crystal	space group	case	method	remark	result
orthorhombic cadmium diphosphide	-	neutral Cd vacancy defect (VCd), 24-atom simulation cell	HSE06+D3(BJ)	-	calculated gap between filled and empty levels 0.000 eV; net spin moment of the cell 2 μB; largest spin moment on one atom 0.257 μB
calcium plumbate	Pbam, orthorhombic	-	r2SCAN+rVV10	-	shear modulus (Hill average) 60.48 GPa; Young's modulus (Hill average) 155.6 GPa; Poisson's ratio (Hill average) 0.287; longitudinal speed of sound in a polycrystal 5.755 km/s; transverse speed of sound in a polycrystal 3.147 km/s; elastic Debye temperature 437.2 K
Li4Ag2PbBi(11-20) surface	R3m, rhombohedral	4.7 Å thin film	PET-OMAD-S (machine-learned potential)	-	surface energy 0.51 J/m²
beta-sodium borohydride(001) surface	P42/nmc, tetragonal	5.8 Å thin film	LDA	-	electron affinity 0.75 eV
CoNi	R-3m	neutral Co vacancy, 32-atom cell, Co-rich	r2SCAN	-	formation energy 1.66 eV
rhombohedral AlLaO3	R-3c	neutral La vacancy, 40-atom cell	LDA	doubtful: the moment doesn't fit the electron count, so bands are partly filled on this k-mesh	net spin moment of the cell 1.586 μB; largest spin moment on one atom 0.094 μB
yttrium tantalate(010) surface	P2/c, monoclinic	5.4 Å thin film	LDA	-	surface energy 0.89 J/m²
ordered Mg0.25Zn0.75O(11-20) surface	P3m1, trigonal	8.1 Å thin film	PBE+D3(BJ)	-	electron affinity 3.88 eV